First-principles data

180° domain boundary on (10-10) in wurtzite Al0.833Mg0.083Hf0.083N, zigzag inversion domain wall IDB*, one random distribution of the alloying elements, 216 sites in the model / PBEsol on r²SCAN+rVV10 geometries (remark: not checked against measurements; the path didn't fully converge) / average activation energy per unit wall area for moving a flat domain wall by one step: 328 mJ/m²
(010)-oriented 180° domain boundary in polar orthorhombic Hf0.889La0.056Ta0.056O2, space group Pca2_1, wall without reversal of the tetragonal pattern, polar layer facing polar layer, one random supercell of 216 sites / r²SCAN+rVV10 (remark: not checked against measurements) / mean barrier for the wall to move one step, held flat (with oxygen staying in its cation tetrahedron): 90 mJ/m²
180° domain wall on the (100) plane in tetragonal PbTi0.583Zr0.417O3, 180-site random alloy, single realization / HSE06 on r²SCAN+rVV10 geometries (remark: not checked against measurements; the path didn't fully converge; may not be converged with the cell's length) / average activation energy per unit wall area for moving a flat domain wall by one step: 60 mJ/m²
180° domain boundary on (11-20) in wurtzite Al0.667Yb0.333N, inversion domain boundary of armchair type, one random atomic arrangement on 240 sites, no configurational averaging / r²SCAN on r²SCAN+rVV10 geometries (remark: not checked against measurements; the path didn't fully converge) / average activation energy per unit wall area for moving a flat domain wall by one step: 166 mJ/m²
the 180° domain wall on (10-10) in wurtzite Al0.796B0.204N, the zigzag inversion boundary IDB*, one random arrangement of 216 sites / r²SCAN on r²SCAN+rVV10 geometries (remark: not checked against measurements; the path didn't fully converge) / average activation energy per unit wall area for moving a flat domain wall by one step: 440 mJ/m²
180° domain wall on the (100) plane in tetragonal PbTi0.500Hf0.500O3, 180-site random alloy, single realization / HSE06 on r²SCAN+rVV10 geometries (remark: not checked against measurements; may not be converged with the cell's length) / average activation energy per unit wall area for moving a flat domain wall by one step: 20 mJ/m²
180° domain boundary on (10-10) in wurtzite Al0.833Mg0.083Ti0.083N, zigzag inversion domain wall IDB*, one random distribution of the alloying elements, 216 sites in the model / PBEsol on r²SCAN+rVV10 geometries (remark: not checked against measurements; the path didn't fully converge) / average activation energy per unit wall area for moving a flat domain wall by one step: 353 mJ/m²
180° domain boundary on (10-10) in wurtzite Al0.833Mg0.083Zr0.083N, zigzag inversion domain wall IDB*, one random distribution of the alloying elements, 216 sites in the model / PBEsol on r²SCAN+rVV10 geometries (remark: not checked against measurements; the path didn't fully converge) / average activation energy per unit wall area for moving a flat domain wall by one step: 323 mJ/m²
180° domain boundary on (10-10) in wurtzite Al0.574Zn0.213Ti0.213N, zigzag inversion domain wall IDB*, one random distribution of the alloying elements, 216 sites in the model / LDA on r²SCAN+rVV10 geometries (remark: not checked against measurements; the path didn't fully converge) / average activation energy per unit wall area for moving a flat domain wall by one step: 306 mJ/m²
(010)-oriented 180° domain boundary in polar orthorhombic Hf0.929Y0.036Nb0.036O2, space group Pca2_1, tetragonal pattern flipped at the wall, polar layers unshifted, local structure as in the Pbca phase, one random solid-solution snapshot, N = 168 sites / r²SCAN on r²SCAN+rVV10 geometries (remark: not checked against measurements; its three steps pass no Nb) / mean barrier for the wall to move one step, held flat (with oxygen crossing the cation plane): 300 mJ/m²
180° domain boundary on (10-10) in wurtzite Al0.574Mg0.213Zr0.213N, zigzag inversion domain wall IDB*, one random distribution of the alloying elements, 216 sites in the model / LDA on r²SCAN+rVV10 geometries (remark: not checked against measurements; the path didn't fully converge) / average activation energy per unit wall area for moving a flat domain wall by one step: 218 mJ/m²
(010)-oriented 180° domain boundary in polar orthorhombic Hf0.929La0.036Ta0.036O2, space group Pca2_1, tetragonal pattern flipped at the wall, polar layers unshifted, local structure as in the Pbca phase, one random solid-solution snapshot, N = 168 sites / LDA on r²SCAN+rVV10 geometries (remark: not checked against measurements; its three steps pass no Ta) / mean barrier for the wall to move one step, held flat (with oxygen crossing the cation plane): 292 mJ/m²